DFT results

FeIrSrGe$_{2}$ (space group F222, #22)
functional: r²SCAN
a: 5.874 Å
lattice parameter b: 5.872 Å
lattice parameter c: 10.93 Å
theoretical density: 8.469 g/cm^3
mean NN distance: 2.623 Å
average bond length from Sr to its 16 closest atoms: 3.345 Å

AlGaInN$_{3}$ (space group Cm, #8), -0.8% biaxial strain in the (010) plane
functional: r²SCAN
a: 10.76 Å
lattice parameter b: 3.264 Å
lattice parameter c: 4.592 Å
theoretical density: 5.771 g/cm^3
mean NN distance: 1.932 Å
shortest Al–neighbor distance in the first coordination shell: 1.867 Å

Cd$_{4}$MgS$_{2}$Se$_{3}$ (space group R3m, #160)
functional: r²SCAN
a: 4.232 Å
lattice parameter c: 52.01 Å
theoretical density: 4.787 g/cm^3
mean NN distance: 2.572 Å

MgZn4Se5 (space group I-4m2), -4.5% biaxial strain in the (001) plane
functional: r²SCAN
a: 3.859 Å
lattice parameter c: 30.15 Å
theoretical density: 5.035 g/cm^3
mean NN distance: 2.439 Å
shortest Mg–neighbor distance in the first coordination shell: 2.529 Å
maximum first-shell bond length around magnesium: 2.529 Å